Calculated properties

Crystal  Method  Remark  Result
amorphous Si0.8Al0.2O0.271N1.086  r2SCAN+rVV10  a learned potential made the glass  isochoric specific heat capacity from harmonic phonons at 500 K 0.965 kJ/(kg K); isochoric specific heat capacity from harmonic phonons at 600 K 1.03 kJ/(kg K)
amorphous Ge24Sb15Se40Te21  r2SCAN+rVV10  a learned potential made the glass  isochoric specific heat capacity from harmonic phonons at 100 K 0.196 kJ/(kg K); isochoric specific heat capacity from harmonic phonons at 150 K 0.228 kJ/(kg K); isochoric specific heat capacity from harmonic phonons at 200 K 0.242 kJ/(kg K); isochoric specific heat capacity from harmonic phonons at 250 K 0.250 kJ/(kg K); isochoric specific heat capacity from harmonic phonons at 300 K 0.254 kJ/(kg K); isochoric specific heat capacity from harmonic phonons at 400 K 0.259 kJ/(kg K)
amorphous Hf0.57Si0.43O1.66N0.226  r2SCAN+rVV10  a learned potential made the glass  isochoric specific heat capacity from harmonic phonons at 100 K 0.135 kJ/(kg K); isochoric specific heat capacity from harmonic phonons at 150 K 0.203 kJ/(kg K); isochoric specific heat capacity from harmonic phonons at 200 K 0.260 kJ/(kg K); isochoric specific heat capacity from harmonic phonons at 250 K 0.305 kJ/(kg K); isochoric specific heat capacity from harmonic phonons at 300 K 0.341 kJ/(kg K); isochoric specific heat capacity from harmonic phonons at 400 K 0.391 kJ/(kg K)
amorphous Al0.48La0.23B0.16Si0.13O0.935N0.42  r2SCAN+rVV10  a learned potential made the glass  isochoric specific heat capacity from harmonic phonons at 100 K 0.195 kJ/(kg K); isochoric specific heat capacity from harmonic phonons at 150 K 0.305 kJ/(kg K); isochoric specific heat capacity from harmonic phonons at 200 K 0.398 kJ/(kg K); isochoric specific heat capacity from harmonic phonons at 250 K 0.475 kJ/(kg K); isochoric specific heat capacity from harmonic phonons at 300 K 0.537 kJ/(kg K); isochoric specific heat capacity from harmonic phonons at 400 K 0.626 kJ/(kg K)
Fe63Co13Hf10B14 glass  r2SCAN  a learned potential made the glass  isochoric specific heat capacity from harmonic phonons at 500 K 0.379 kJ/(kg K); isochoric specific heat capacity from harmonic phonons at 600 K 0.385 kJ/(kg K)
amorphous (La2O3)0.7(Ta2O5)0.3  r2SCAN+rVV10  a learned potential made the glass  isochoric specific heat capacity from harmonic phonons at 500 K 0.355 kJ/(kg K); isochoric specific heat capacity from harmonic phonons at 600 K 0.364 kJ/(kg K)
amorphous (Ga2O3)0.213(In2O3)0.206(SnO2)0.411(ZnO)0.17  r2SCAN+rVV10  a learned potential made the glass  isochoric specific heat capacity from harmonic phonons at 100 K 0.176 kJ/(kg K); isochoric specific heat capacity from harmonic phonons at 150 K 0.259 kJ/(kg K); isochoric specific heat capacity from harmonic phonons at 200 K 0.323 kJ/(kg K); isochoric specific heat capacity from harmonic phonons at 250 K 0.371 kJ/(kg K); isochoric specific heat capacity from harmonic phonons at 300 K 0.406 kJ/(kg K); isochoric specific heat capacity from harmonic phonons at 400 K 0.450 kJ/(kg K)
amorphous Fe68Nb16Si16  r2SCAN  a learned potential made the glass; some cells are partly ordered  isochoric specific heat capacity from harmonic phonons at 100 K 0.225 kJ/(kg K); isochoric specific heat capacity from harmonic phonons at 150 K 0.309 kJ/(kg K); isochoric specific heat capacity from harmonic phonons at 200 K 0.354 kJ/(kg K); isochoric specific heat capacity from harmonic phonons at 250 K 0.380 kJ/(kg K); isochoric specific heat capacity from harmonic phonons at 300 K 0.395 kJ/(kg K); isochoric specific heat capacity from harmonic phonons at 400 K 0.412 kJ/(kg K)